First-principles data

crystal, symmetry, functional, energy of formation [eV per atom]
Mg2Sc3AlO8, #166, r2SCAN, -3.49